Formula	Case	Theory	Remark	Distance from Zr to its nearest bonded O neighbour [angstrom]	Longest Zr–O bond [angstrom]	Zr–Cl bond length to the adsorbate [angstrom]
hydroxylated monoclinic ZrO2(-111) surface (4.5 bridging OH/nm²)	surface Zr atom (bonded to 6 O, and to Cl of the adsorbate; 1.5 Å below the adsorbate-free surface's top heavy atom) beside intact adsorbed SiH2Cl2, adsorbate coverage of 0.75 per nm²	r²SCAN+rVV10	at best metastable, as a reacted form is lower; a bond of the surface opens	2.04	2.32	2.83